β-silicon nitride, (V_N + V_Si) complex, N site with 3 Si ligands, mean bond length 1.74 Å, net spin moment 1 μB when the charge is 0 and 0 μB when it is -1, metastable geometry at charge 0 by DD-r²SCAN (remark: such values missed their lab check) => vertical emission energy if radiative (electron capture at charge 0) 4.18 eV, vertical photoionization energy (electron release from charge -1) 6.03 eV, vertical emission energy if radiative (hole capture at charge -1) 0.92 eV, vertical photoionization energy (hole release from charge 0) 2.77 eV
4-atom Mo cluster on hydroxylated monoclinic HfO2(-111), with 2.3 terminal OH and 2.3 bridging OH per nm², lowest total energy among the structures sampled, no cluster-surface reaction by DFT-PBEsol (remark: the same calculation in r2SCAN+rVV10 missed its lab check; rests on an intact structure that is metastable against reacting with the surface; a cluster reacted with the surface in this method) => binding energy per atom against isolated adatoms (positive if bound) 2.33 eV, energy per atom relative to the bulk metal 2.79 eV, binding energy per atom against free atoms (positive if bound) 4.33 eV, energy to split into adsorbed clusters of 2 and 2 atoms 3.33 eV
neutral Ca atom interacting with a second neutral Ca atom in vacuum, lowest state found, referenced to the free atoms by scalar-relativistic LDA (remark: not checked against measurements) => interaction energy (1.8 Å apart) 5.546 eV, interaction energy (2 Å apart) 3.121 eV, interaction energy (2.2 Å apart) 1.973 eV, interaction energy (2.4 Å apart) 1.360 eV, interaction energy (2.6 Å apart) 1.016 eV, interaction energy (2.8 Å apart) 0.648 eV
indium gallium zinc oxide [R3m], Er_Ga center, dopant-favourable growth limit, (Δμ_Er, Δμ_Ga) = (-8.03, -3.76) eV with respect to the elements by r²SCAN with HSE06 band edges (remark: the guest's 4f shell is frozen; not checked against measurements) => formation energy with Fermi level at valence band top (charge 0) 1.12 eV, formation energy with Fermi level in mid gap 1.12 eV